First-principles data

| compound | symmetry | system | theory | result |
|---|---|---|---|---|
| TaMg2N3 | Cmc21 | - | r²SCAN | r2SCAN phonon thermal conductivity κph in the direction of best heat conduction at 300 K 37.59 W/(m K) |
| TlBiHf2B4O12 | R-3 | temperature: 300 | r²SCAN | r2SCAN phonon thermal conductivity κph in the direction of best heat conduction at 300 K 2.10 W/(m K); direction-averaged phonon thermal conductivity of the isotopically pure crystal at 300 K from the Boltzmann transport equation with r2SCAN 1.64 W/(m K); Γ_4ph/Γ_total of heat-carrying phonons at 300 K (r2SCAN, BTE) 13.2 %; mean free path above which phonons carry half of the heat at 300 K (Boltzmann transport, r²SCAN) 8.8 nm; lattice thermal conductivity along the a axis at 300 K from the Boltzmann transport equation with r2SCAN 2.10 W/(m K); phonon thermal conductivity along b at 300 K from r²SCAN Boltzmann transport calculations 2.10 W/(m K) |
| V3Sc2Ag3O12 | Ia-3d | temperature: 300 | r²SCAN | r2SCAN phonon thermal conductivity κph in the direction of best heat conduction at 300 K 1.18 W/(m K); direction-averaged phonon thermal conductivity of the isotopically pure crystal at 300 K from the Boltzmann transport equation with r2SCAN 1.22 W/(m K); Γ_4ph/Γ_total of heat-carrying phonons at 300 K (r2SCAN, BTE) 16.0 %; mean free path above which phonons carry half of the heat at 300 K (Boltzmann transport, r²SCAN) 1.1 nm; lattice thermal conductivity along the a axis at 300 K from the Boltzmann transport equation with r2SCAN 1.18 W/(m K); phonon thermal conductivity along b at 300 K from r²SCAN Boltzmann transport calculations 1.18 W/(m K) |
| yttrium tungstate (Y2W3O12) | Pba2 | - | r²SCAN | r2SCAN phonon thermal conductivity κph in the direction of best heat conduction at 300 K 1.06 W/(m K) |
| LaYO2(O2) | Cm | - | r²SCAN | r2SCAN phonon thermal conductivity κph in the direction of best heat conduction at 300 K 9.36 W/(m K) |
| Y2Mo3O12 | P-1 | temperature: 300 | r²SCAN | r2SCAN phonon thermal conductivity κph in the direction of best heat conduction at 300 K 2.06 W/(m K); direction-averaged phonon thermal conductivity of the isotopically pure crystal at 300 K from the Boltzmann transport equation with r2SCAN 1.83 W/(m K); Γ_4ph/Γ_total of heat-carrying phonons at 300 K (r2SCAN, BTE) 10.1 %; mean free path above which phonons carry half of the heat at 300 K (Boltzmann transport, r²SCAN) 10.0 nm; lattice thermal conductivity along the a axis at 300 K from the Boltzmann transport equation with r2SCAN 1.93 W/(m K); phonon thermal conductivity along b at 300 K from r²SCAN Boltzmann transport calculations 1.97 W/(m K) |
| Ba3LaAlSiO8 | Pc | temperature: 300 | r²SCAN | r2SCAN phonon thermal conductivity κph in the direction of best heat conduction at 300 K 1.17 W/(m K); direction-averaged phonon thermal conductivity of the isotopically pure crystal at 300 K from the Boltzmann transport equation with r2SCAN 1.04 W/(m K); Γ_4ph/Γ_total of heat-carrying phonons at 300 K (r2SCAN, BTE) 23.7 %; mean free path above which phonons carry half of the heat at 300 K (Boltzmann transport, r²SCAN) 9.6 nm; lattice thermal conductivity along the a axis at 300 K from the Boltzmann transport equation with r2SCAN 1.00 W/(m K); phonon thermal conductivity along b at 300 K from r²SCAN Boltzmann transport calculations 1.17 W/(m K) |
| Sn3Ba2O8 | C2/m | - | r²SCAN | r2SCAN phonon thermal conductivity κph in the direction of best heat conduction at 300 K 8.08 W/(m K) |